First-principles data

[r²SCAN] intermetallic Li₂PdPt in P3̄m1, trigonal: magnetization M = 0.0 μ_B/atom
[PET-OMAD, anharmonic (SCPH), on a structure that the potential relaxed and DFT didn't] NiAs-type TiSb in P63/mmc, temperature: 300: SCPH stabilisation temperature with a machine-learned force field = 1900 K
[Boltzmann equation in PET-MAD, on a structure that the potential relaxed and DFT didn't] Mg2ZnF6 in P321, temperature: 300: average lattice thermal conductivity at 300 K from the Boltzmann transport equation with a machine-learned potential = 5.68 W m-1 K-1, maximum directional lattice thermal conductivity κ_lat at T = 300 K (BTE with MLIP force constants) = 5.89 W m-1 K-1, min. principal κ_L (300 K, BTE, MLIP) = 5.27 W m-1 K-1, lattice thermal conductivity anisotropy ratio κ_max/κ_min at 300 K (BTE, machine-learned potential) = 1.12, orientation-averaged phonon thermal conductivity at 300 K excluding phonon-isotope scattering (BTE with MLIP force constants) = 5.75 W m-1 K-1, fractional four-phonon scattering rate Γ_4/Γ_tot of heat-carrying phonons at 300 K from the Boltzmann transport equation (BTE) using an ML interatomic potential = 5 %
[r2SCAN, of the electrons alone] TiTaO4I in Pmm2: linear birefringence = 0.338, n = 2.552
[r2SCAN+rVV10] zinc-blende MgSe in F-43m: frequency of the lowest Γ-point optical mode = 277 cm-1, maximum phonon frequency ω_max at Γ (with NAC) = 345 cm-1, mean polar phonon frequency = 277 cm-1
[r²SCAN] Zr₃O₄F₄ in Cmmm, orthorhombic: ρ = 4.50 g cm⁻³, cohesive energy per atom = 6.76 eV atom⁻¹
[r2SCAN+rVV10] thallium strontium chloride Tl₂SrCl₄ in P4/mmm, tetragonal: magnetization M = 0.0 μ_B/atom
[r²SCAN] intermetallic YbGa in Cmcm, orthorhombic: ρ = 8.39 g cm⁻³, energy above the lowest-energy combination of other phases = 25 meV per atom, cohesive energy per atom = 3.03 eV atom⁻¹, density of states at the Fermi level = 1.16 per eV per atom